crystal & space group & method & mean electron effective mass [m_e] \\
\hline
MgPb$_{2}$S$_{3}$ & P$\bar{3}$m1 & GGA-PBEsol & 0.27 \\
Bi$_{2}$BaTe$_{4}$ & R$\bar{3}$m & rVV10 & 0.13 \\
Li3NbO4 & I-42m & GGA-PBEsol & 2.42 \\
Al$_{3}$CuP$_{2}$Se$_{2}$ & P$\bar{4}$m2 & HSE & 0.42 \\